{"compound": "surface reaction HCOOH* → CHOH* + O* over Ru(0001) at a chd coverage of 1.3 per nm²", "system": "1.59 nm² cell, chd: 1,3-cyclohexadiene", "method": "RPBE//rev-vdW-DF2", "remark": "not checked against measurements; an adsorbed state may be short-lived; the search may have missed a lower arrangement of the layer", "reaction energy with each species adsorbed separately [eV]": -0.26}
{"compound": "reaction Ru(cyclo[C(CHCH3)CHCHCHCH])* → Ru* + cyclo[C(CHCH3)CHCHCHCH]* on Ru/Si-terminated CsCl-type RuSi(110) precovered with 12.3 Si per nm²", "system": "surface cell area 0.97 nm²", "method": "optB88-vdW//rev-vdW-DF2", "remark": "this method puts whole depositions too far uphill; the surface itself rearranges", "reaction energy with each species adsorbed separately [eV]": 0.02}
{"compound": "pristine IrO2(110) surface", "system": "etch step *Ir + *OH + HF(g) → *Ir-F + H2O(g) (HF turning OH into H2O; once the site has reacted with 1 HF), 1.20 nm² surface cell", "method": "rev-vdW-DF2//r2SCAN+rVV10", "remark": "not checked against measurements; a structure isn't fully relaxed; its electronic state is in doubt; other bonds change too", "E_rxn, isolated reactants to isolated products [eV]": 1.33}
{"compound": "reaction Ni(dmap)* → Ni* + dmap* on Ni/Si-terminated NiSi(010) (axes b < a < c)", "system": "dmap: 1-dimethylamino-2-propoxide", "method": "RPBE//rev-vdW-DF2", "remark": "this method puts whole depositions too far uphill", "reaction energy with each species adsorbed separately [eV]": 0.47}